At the HSE06 level, V_O+NH near the interface of amorphous Al₂O₃ on amorphous InGaZn₄O₇ (0.1 Å deep in a-Al₂O₃, measured from interface 1) (remark: one site in one model; a metastable level; the passivant doesn't stay bonded at the defect; includes a wider rearrangement of the stack; this method missed its lab check) shows a defect level (+2/+1) above E_V of a-InGaZn₄O₇ of 2.06 eV.
At the HISS level, O interstitial near the amorphous HfO₂/amorphous InGaZn₄O₇ interface (3.1 Å into the amorphous InGaZn4O7 from interface 1, bonded to 1 Ga + 1 In + 2 Zn at charge 0, bonded to 1 Ga + 1 In + 2 Zn at charge -2) (remark: one site in one model; a metastable level in HSE06; the glass itself may hold the carrier; includes a wider rearrangement of the stack; the same calculation in HSE06 missed its lab check) shows a defect level (0/-1) above E_V of a-InGaZn₄O₇ of 2.89 eV.